{"formula": "Mo", "sg": "#229", "case": "F-N complex (off-center substitutional F at the Mo site, interstitial N), supercell of 108 sites, d(F–N) = 2.76 Å, 2 host neighbors in common, CN(F–Mo) = 5, CN(N–Mo) = 4", "xc": "r²SCAN", "change in total relaxation volume on association of the two defects [Å³]": 0.9, "max. displacement of a matrix atom [Å]": 0.37, "q_Bader(F) [e]": -0.80, "minimum F-Mo distance [Å]": 2.17, "offset Δr(F) from the lattice site [Å]": 1.13, "q_Bader(N) [e]": -1.49}